Simulation summary

According to r2SCAN+U, Co$_{2}$O(SO$_{4}$) (space group I4$_{1}$/amd, tetragonal) has a magnetic moment of 0.00 μB/atom.

At the r²SCAN level, Ag$_{2}$VO$_{4}$ (space group C2/m, monoclinic) shows a magnetic moment of 0.00 μB/atom.

According to PBE, SrNd$_{2}$Se$_{4}$ (space group I$\bar{4}$2d, tetragonal) has a formation energy of -1.94 eV/atom.

At the r²SCAN level, ZrBe2 (space group P6/mmm) shows a volume of 13.7 Å³/atom.

According to PBE, LiGaSe$_{2}$ (space group R32, rhombohedral) has a magnetic moment of 0.00 μB/atom.

At the HSE06 level, LiLaS$_{2}$ (space group Cmmm, orthorhombic) shows a calculated band gap of 1.72 eV.

According to r²SCAN, Mn$_{3}$Ni$_{3}$Ga$_{2}$ (space group P$\bar{6}$m2, hexagonal) has a density of 7.92 g/cm³, an energy above competing phases of 124 meV/atom, a cohesive energy of 3.89 eV/atom and a states at Fermi level of 0.46 per eV per atom.

According to r²SCAN, Li$_{2}$AuAl (space group F$\bar{4}$3m, cubic) has a volume of 14.7 Å³/atom.